c-diindium trioxide, Zn_{In}–V_{O} complex, charge +1, on the In site with 6 O at 2.13 to 2.23 Å, atom: In with 5 O at 2.09 to 2.15 Å, 2.4 Å from the defect by r²SCAN => Bader charge of In (ground state) 1.87 e, change in the Bader charge of In (from the perfect crystal) -0.07 e
indium monophosphide, point defect O_{P}, charge +1, atom: In with 1 O at 2.34 Å and 3 P at 2.57 Å, 2.3 Å from the defect by r²SCAN => Bader charge of In (ground state) 0.95 e, change in the Bader charge of In (from the perfect crystal) 0.13 e
indium gallium zinc oxide (space group P2/m, no. 10), point defect In_{Zn}, +1 charge state, Ga and Zn arranged in ordered rows by r²SCAN => Bader charge of In (one atom 0.0 Å from the defect's centre) 1.90 e, Bader charge of O (mean over 4 atoms 2.1 Å from the defect's centre) -1.29 e, Bader charge of O (one atom 2.2 Å from the defect's centre) -1.30 e, Bader charge of Ga (mean over 2 atoms 3.2 Å from the defect's centre) 1.92 e, Bader charge of Zn (one atom 3.3 Å from the defect's centre) 1.32 e, Bader charge of Ga (mean over 4 atoms 3.4 Å from the defect's centre) 1.93 e